{"compound": "H₂FSi-CF₂CF₃ fragmentation with release of C₂F₄", "method": "MP2 (PySCF)", "E_a [eV]": 2.060, "energy of products relative to reactants [eV]": -0.012}
{"compound": "a Σ13(510) grain boundary in Cu with its roomy atom taken out and S for its tight atom", "method": "LDA (SIESTA, on a learned potential's structure, single-ζ)", "specific resistance AR [fΩ m²]": 0.5333}